DFT results

triclinic Bi3SbP4S4 (P1) was studied in vdW-DF-cx (remark: doubtful: it includes the strain energy of another functional's geometry), where its mixing energy relative to SbPS and BiPS in the P1 structure equals 3.398 meV per atom.
Within MACE-MPA-0 (machine-learned potential), monoclinic Ni5Cu2 (C2/m) is found to have a Hill-averaged shear modulus G_H of 77.12 GPa, a Hill Young's modulus E_H of 201.7 GPa, a highest zone-center phonon frequency of the computed cell of 249.0 1/cm, a Poisson's ratio (Hill) of 0.308, a longitudinal wave velocity of the polycrystalline aggregate of 5.583 km/s and a speed of sound (shear waves, polycrystal) of 2.942 km/s.
hexagonal InPdLa (P-62m) was studied in HSE06, where its average DOS within approximately ±0.2 eV of the Fermi level equals 0.673 states/eV per atom.
Within r2SCAN, a neutral Ti monovacancy (V_Ti) in orthorhombic Mg2TiO4 (dimagnesium titanate) (Pbam) (28-atom cell) is found to have an average outward relaxation of the first-neighbor shell around the defect of 0.246 Å and a greatest distance moved by any host atom of 0.278 Å.
ZrNiAl-type RuScSi was studied in PBEsol, where its average volume per atom equals 15.1 Å3/atom.
Neutral antisite Rh on the Ir sublattice (Rh_Ir) in tetragonal RhIrTi4 (P4/mmm) (24-atom cell) was studied in PBEsol, where its average DOS within approximately ±0.4 eV of the Fermi level equals 0.602 states/eV per atom.
Within r2SCAN+D3(BJ)-ATM, the (0 0 1) surface of ScNaGe2O6 pyroxene (10.7 Å film) is found to have an E_vac − E_CBM of 3.91 eV.
The (110) surface of YbAu2 (I4/mmm) (12.9 Å film) was studied in SG4 (remark: doubtful: it includes the strain energy of another functional's geometry), where its surface energy σ equals 0.76 J m-2.
Na-site Ca (Ca_Na) in monoclinic InNaK2Br4 (P2/m) (1 in 4) was studied in mBEEF, where its net μ_spin per cell equals 0.996 μ_B and its highest spin moment of any atom equals 0.053 μ_B.
Within r2SCAN+D3(BJ)-ATM, the (1 1 0) surface of thortveitite-type scandium digermanate (15.4 Å film) (remark: doubtful: it includes the strain energy of another functional's geometry) is found to have a surface energy σ of 1.12 J m-2.
Within r2SCAN+D3(BJ)-ATM, the (0 1 0) surface of monoclinic CuP4 (P21/c) (9.7 Å film) (remark: doubtful) is found to have an average DOS within approximately ±0.2 eV of the Fermi level of 0.329 states/eV per atom.
orthorhombic CdSiAsP (I212121) was studied in vdW-DF2, where its average volume per atom equals 25.0 Å3/atom.